DFT results

cubic perovskite CsYbF3 by HSE06+SOC => thermopower of the undoped material at 900 K assuming DOS-proportional scattering -559 μV K⁻¹
YBi2NiO6 (R3) by r²SCAN+U and HSE06 => second-order elastic constant C15 0.6 GPa
hexagonal BaAl(BO3)F2 (P-62c, hexagonal), p-type carriers by r²SCAN+SOC (remark: The holes are so heavy that they may hop rather than move in bands, which the calculation assumes) => thermoelectric power at 600 K and a carrier density of 1e+18 cm⁻³ 846 μV K⁻¹, thermoelectric power at 600 K and a carrier density of 1e+19 cm⁻³ 647 μV K⁻¹, thermoelectric power at 600 K and a carrier density of 1e+20 cm⁻³ 448 μV K⁻¹, thermoelectric power at 600 K and a carrier density of 1e+21 cm⁻³ 248 μV K⁻¹
rhombohedral magnesium indium sulfide (Mg3In2S6) (R3, rhombohedral), electrons as charge carriers by r²SCAN+SOC => peak relaxation-time-normalized power factor at 300 K 2.2 ×10¹⁰ W/(m K² s), peak relaxation-time-normalized power factor at 600 K 5.8 ×10¹⁰ W/(m K² s), peak relaxation-time-normalized power factor at 900 K 10 ×10¹⁰ W/(m K² s)
trigonal ZrGe2O6 (P-31m, trigonal) by r2SCAN => average second-order on-site IFC of Zr atoms 287 N/m, average second-order on-site IFC of Ge atoms 448 N/m, average second-order on-site IFC of O atoms 253 N/m
PrAlO3 (Pm-3m) by r2SCAN (remark: without LO-TO splitting) => maximum zone-center phonon frequency (no LO-TO splitting) 691 cm^-1
Ba3MnSb2O6 (P-3m1) by r²SCAN+U (remark: without LO-TO splitting) => maximum zone-center phonon frequency (no LO-TO splitting) 612 cm^-1
In2Te3 (Cc), electrons by r²SCAN+SOC (remark: The undoped crystal's own electrons and holes change the coefficient by 10 μV/K or more up to 10¹⁸ per cm³ at 900 K, and the second set's often at heavier doping and lower temperature too. Those values hang on the gap, and on giving electrons and holes the same relaxation time. r2SCAN usually makes a gap too narrow. HSE06 gives these bands a gap of 1.03 eV) => max. power factor/τ (Seebeck magnitude ≥ 100 μV/K, T = 300 K) 1.4 ×10¹⁰ W/(m K² s)